{"formula": "B2TeO6", "sg": "P-1", "case": "(0 0 1) surface plane", "xc": "r2SCAN+rVV10", "ionization potential [eV]": 8.63}